First-principles data

Q: What does r2SCAN molecular dynamics give for the recoil ejection of SiH2 from the surface of initially bare Si(100), with buckled dimers (p(2×2)), then modified (added H: 10.2 per nm²) (kick along the outward normal to the group SiH2 as a whole, which has 2 Si-Si bonds to the surface and whose Si lies 1.27 Å below the highest atom, 1.18 nm² cell at 0 K, one trajectory after a recoil of 6.548 eV)?
A: The displacement of the most displaced slab atom as the departing SiH2 clears the surface is 0.75 Å.

Q: What does r2SCAN molecular dynamics give for the recoil ejection of OH from the surface of α-quartz SiO2(10-10) with 7.6 vicinal silanols per nm² (kick along the outward normal to the group OH as a whole, which has 1 O-Si bond to the surface and whose O lies 0.01 Å below the highest atom, 1.31 nm² cell at 0 K, one trajectory after a recoil of 7.778 eV)?
A: The displacement of the most displaced slab atom as the departing OH clears the surface is 1.23 Å.

Q: What does r2SCAN molecular dynamics give for the recoil ejection of SO from the surface of monolayer of MoS2, then modified (added O: 0.7 per nm²) (single trajectory, recoil energy 4.398 eV, whole SO group kicked along the outward surface normal, 3 S–Mo bonds to the surface, group's S atom 1.47 Å below the topmost atom, 1.40 nm² cell, 0 K)?
A: The displacement of the most displaced slab atom as the departing SO clears the surface is 0.17 Å.

Q: What does r2SCAN molecular dynamics give for the recoil ejection of SiCl3 from the surface of H-terminated Si0.5Ge0.5(100)-(2×1) (one H per dimer atom) after addition of 2.4 HCl per nm² (1.22 nm² cell, 0 K, one simulation of a 3.928 eV kick along the outward normal to the whole SiCl3 unit, which is anchored by 1 Si-Ge bond and whose Si sits 1.08 Å below the top atom)?
A: The displacement of the most displaced slab atom as the departing SiCl3 clears the surface is 0.38 Å.